Calculated properties

Task: estimate the DFT (r2SCAN) result for Zn at the Ru(0001)/N-terminated WC-type TaN(0001) coincidence interface (most open Ru site, solute density 1/1.01 nm⁻², coincidence cell 16:13, twist 13.9°, ε(TaN) = 2.2%, 2.2%) (remark: not checked against measurements; an idealized interface, with no sites tried inside the TaN).
Answer: segregation energy from a substitutional site in bulk Ru (negative if bound) -0.22 eV